Calculated properties

According to r2SCAN+rVV10, an antiparallel bilayer of MoGe2N4 in AbBcBbA BaAcAaB stacking (atomic planes listed from the bottom, A/B/C for anions and a/b/c for cations) (remark: not checked against measurements) has a valence band edge E_v at the zone centre relative to the vacuum above the top surface of -5.490 eV, a VBM weight on layer 1 from the bottom of 50 %, a VBM weight on layer 2 from the bottom of 50 %, a vacuum-aligned CBM at K (top-side vacuum reference) of -4.497 eV, a layer 1 contribution to the CBM (layers counted from the bottom) of 50 % and a layer 2 contribution to the CBM (layers counted from the bottom) of 50 %. According to r2SCAN+rVV10, a GaSe-type In₂SSe bilayer in AbbA CbbC stacking with the layers facing each other through their S planes, each layer S-In-In-Se from the interface outward (atomic planes listed from the bottom, A/B/C for anions and a/b/c for cations) (remark: not checked against measurements) has a valence band maximum with respect to the top-side vacuum level, at 0.11 of the Γ→K distance of -6.058 eV, a VBM weight on layer 1 from the bottom of 50 %, a VBM weight on layer 2 from the bottom of 50 %, an E_CBM(Γ) − E_vac (top side) of -4.400 eV, a layer 1 contribution to the CBM (layers counted from the bottom) of 50 % and a layer 2 contribution to the CBM (layers counted from the bottom) of 50 %. According to PBEsol with spin-orbit coupling, an NbOI2-type monolayer of NbOCl2 (at -2% biaxial strain, relaxed from a polar start) (remark: not checked against measurements; it has no polar well) has a VBM at S relative to the vacuum level above of -5.919 eV and an E_CBM(Γ) − E_vac (top side) of -5.276 eV. According to rev-vdW-DF2 with spin-orbit coupling, a bilayer of ZrSSe (Se-Zr-S from the bottom) on ZrSSe (S-Zr-Se from the bottom) in AbC BcA stacking (atomic planes listed from the bottom, A/B/C for anions and a/b/c for cations) (remark: not checked against measurements) has a valence band edge E_v at the zone centre relative to the vacuum above the top surface of -5.827 eV, a VBM weight on layer 1 from the bottom of 50 %, a VBM weight on layer 2 from the bottom of 50 %, a CBM at M vs. vacuum (top surface) of -5.407 eV, a layer 1 contribution to the CBM (layers counted from the bottom) of 50 % and a layer 2 contribution to the CBM (layers counted from the bottom) of 50 %. At the rev-vdW-DF2 with spin-orbit coupling level, a SnSSe (S-Sn-Se from the bottom) on PtSe₂ bilayer with the PtSe₂ layer on AbC and the SnSSe layer on BcA sites (bottom-up stacking notation, uppercase anions, strained into a commensurate 1×1 cell) (remark: not checked against measurements) shows a valence band maximum with respect to the top-side vacuum level, at 0.31 of the Γ→K distance of -5.443 eV, a VBM weight on layer 1 from the bottom of 86 %, a VBM weight on layer 2 from the bottom of 14 %, a CBM at M vs. vacuum (top surface) of -5.289 eV, a layer 1 contribution to the CBM (layers counted from the bottom) of 4 % and a layer 2 contribution to the CBM (layers counted from the bottom) of 96 %. At the DFT-LDA level, ZrSSe (Se/Zr/S, bottom to top) atop monolayer SnSe₂, AbC AcB stacking (bottom-up stacking notation, uppercase anions, strained into a commensurate 1×1 cell) (remark: not checked against measurements) shows an absolute VBM position (referenced to the vacuum above) of -5.826 eV and a conduction band minimum relative to the top vacuum level of -5.379 eV. According to r2SCAN+rVV10, boron phosphide stacked AbA Ca on WSSe whose Se, W and S planes run from the bottom up (bottom-up stacking notation, uppercase anions, strained into a commensurate 1×1 cell) (remark: not checked against measurements) has a VBM at K relative to the vacuum level above of -5.363 eV, a VBM weight on layer 1 from the bottom of 6 %, a VBM weight on layer 2 from the bottom of 94 %, a vacuum-aligned CBM at K (top-side vacuum reference) of -4.211 eV, a layer 1 contribution to the CBM (layers counted from the bottom) of 4 % and a layer 2 contribution to the CBM (layers counted from the bottom) of 96 %. According to HSE06 on r2SCAN+rVV10 geometries, a bilayer of α-In2Se3-type In2Te3 (fourfold side down) on α-In2Se3-type In2Te3 (fourfold side up) in AcBbA BaAcB stacking (sites lettered from the bottom, anions in capitals) (remark: not checked against measurements) has an E_v relative to the top-surface vacuum level (maximum at k = 0.29 × ΓM from Γ) of -5.967 eV, a VBM weight on layer 1 from the bottom of 50 %, a VBM weight on layer 2 from the bottom of 50 %, an E_CBM(Γ) − E_vac (top side) of -4.906 eV, a layer 1 contribution to the CBM (layers counted from the bottom) of 50 % and a layer 2 contribution to the CBM (layers counted from the bottom) of 50 %. At the HSE06 on r2SCAN+rVV10 geometries level, a 6-layer WS₂ stack with AbA CaC AbA BcB CaC AbA stacking (atomic planes listed from the bottom, A/B/C for anions and a/b/c for cations) (remark: not checked against measurements) shows a valence band edge E_v at the zone centre relative to the vacuum above the top surface of -5.601 eV, a VBM weight on layer 1 from the bottom of 0.00 %, a VBM weight on layer 2 from the bottom of 4 %, a VBM weight on layer 3 from the bottom of 14 %, a VBM weight on layer 4 from the bottom of 32 % and a VBM weight on layer 5 from the bottom of 38 %. According to r2SCAN+rVV10, a bilayer of α-In2Se3-type Al2Se3 (fourfold side down) in AbBcA CbBaC stacking (sites lettered from the bottom, anions in capitals) (remark: not checked against measurements; rough, as the gap is nearly or fully closed) has an E_v relative to the top-surface vacuum level (maximum at k = 0.24 × ΓM from Γ) of -6.853 eV, a VBM weight on layer 1 from the bottom of 0.00 %, a VBM weight on layer 2 from the bottom of 100 %, a CBM at M vs. vacuum (top surface) of -6.721 eV, a layer 1 contribution to the CBM (layers counted from the bottom) of 100 % and a layer 2 contribution to the CBM (layers counted from the bottom) of 0.00 %. At the r2SCAN meta-GGA level, CuInP₂Se₆ (monolayer, CuInP₂S₆-type) (at -4% biaxial strain, relaxed from a polar start, dipole pointing down) (remark: not checked against measurements) shows an absolute VBM position (referenced to the vacuum above) of -5.243 eV and a conduction band minimum relative to the top vacuum level of -3.677 eV. According to r2SCAN+rVV10, an untwisted (0°) GaSe bilayer with AbbA BccB interlayer registry (P_⊥ = 4 GPa, sites bottom → top, anions uppercase) (remark: not checked against measurements) has a valence band maximum with respect to the top-side vacuum level, at 0.14 of the Γ→K distance of -5.483 eV, a VBM weight on layer 1 from the bottom of 49 %, a VBM weight on layer 2 from the bottom of 51 %, an E_CBM(Γ) − E_vac (top side) of -3.699 eV, a layer 1 contribution to the CBM (layers counted from the bottom) of 50 % and a layer 2 contribution to the CBM (layers counted from the bottom) of 50 %. According to rev-vdW-DF2, a bilayer of MoSiGeN4 (N-Si-N-Mo-N-Ge-N from the bottom) on WSi2N4 in AbBcBbA CbBaBbC stacking (bottom-up stacking notation, uppercase anions, strained into a commensurate 1×1 cell) (remark: not checked against measurements) has an absolute VBM position (referenced to the vacuum above) of -5.844 eV and a conduction band minimum relative to the top vacuum level of -4.522 eV. According to rev-vdW-DF2, a bilayer of GaSe-type Ga2SSe (Se-Ga-Ga-S from the bottom) on HfS2 in AbC BaaB stacking (bottom-up stacking notation, uppercase anions, strained into a commensurate 1×1 cell) (remark: not checked against measurements) has an absolute VBM position (referenced to the vacuum above) of -6.301 eV and a conduction band minimum relative to the top vacuum level of -5.572 eV. According to HSE06 on r2SCAN+rVV10 geometries, boron phosphide stacked AbA Ca on MoSSe whose Se, Mo and S planes run from the bottom up (bottom-up stacking notation, uppercase anions, strained into a commensurate 1×1 cell) (remark: not checked against measurements) has a VBM at K relative to the vacuum level above of -5.500 eV, a VBM weight on layer 1 from the bottom of 4 %, a VBM weight on layer 2 from the bottom of 96 %, a vacuum-aligned CBM at K (top-side vacuum reference) of -4.153 eV, a layer 1 contribution to the CBM (layers counted from the bottom) of 100 % and a layer 2 contribution to the CBM (layers counted from the bottom) of 0.00 %. According to optB86b-vdW, a bilayer of GaSe-type Ga2SSe (S-Ga-Ga-Se from the bottom) on SnS2 in AbC AccA stacking (bottom-up stacking notation, uppercase anions, strained into a commensurate 1×1 cell) (remark: not checked against measurements) has an absolute VBM position (referenced to the vacuum above) of -5.971 eV and a conduction band minimum relative to the top vacuum level of -5.080 eV. At the HSE06 on r2SCAN+rVV10 geometries level, monolayer α-In₂Se₃-type AlGaSe₃ whose planes run Se, Al, Se, Ga, Se from the bottom (relaxed from a polar starting structure with the fourfold-coordinated metal at the bottom and the sixfold-coordinated one on top) (remark: not checked against measurements; another form is lower than the polar one) shows an E_v relative to the top-surface vacuum level (maximum at k = 0.28 × ΓM from Γ) of -6.630 eV and a CBM at M vs. vacuum (top surface) of -4.765 eV. At the rev-vdW-DF2 level, a bilayer of GaSe-type GaInTe2 (Te-Ga-In-Te from the bottom) in AbbA CaaC stacking (atomic planes listed from the bottom, A/B/C for anions and a/b/c for cations) (remark: not checked against measurements) shows an absolute VBM position (referenced to the vacuum above) of -5.243 eV and a conduction band minimum relative to the top vacuum level of -4.473 eV. At the optB86b-vdW level, a bilayer of α-In2Se3-type Al2Te3 (fourfold side down) on α-In2Se3-type Al2Te3 (fourfold side up) in AcBbA BaAcB stacking (atomic planes listed from the bottom, A/B/C for anions and a/b/c for cations) (remark: not checked against measurements) shows an absolute VBM position (referenced to the vacuum above) of -5.667 eV and a conduction band minimum relative to the top vacuum level of -4.899 eV. At the optB86b-vdW level, a bilayer of BiTeCl (Te-Bi-Cl from the bottom) on BiTeCl (Cl-Bi-Te from the bottom) in AcB AcB stacking (atomic planes listed from the bottom, A/B/C for anions and a/b/c for cations) (remark: not checked against measurements) shows an absolute VBM position (referenced to the vacuum above) of -6.472 eV and a conduction band minimum relative to the top vacuum level of -5.211 eV. According to DFT (PBEsol), an α-In₂Se₃-structured AlGaS₂Se monolayer ordered S-Al-Se-Ga-S from its bottom face (reversed form, fourfold metal above, in the cell of the polar form with fourfold metal below) (remark: not checked against measurements) has an absolute VBM position (referenced to the vacuum above) of -4.959 eV and a conduction band minimum relative to the top vacuum level of -3.728 eV. According to rev-vdW-DF2, a HfSSe (S-Hf-Se from the bottom) on ZrS₂ bilayer in AbC AbC stacking (bottom-up stacking notation, uppercase anions, strained into a commensurate 1×1 cell) (remark: not checked against measurements) has an absolute VBM position (referenced to the vacuum above) of -5.901 eV and a conduction band minimum relative to the top vacuum level of -5.465 eV.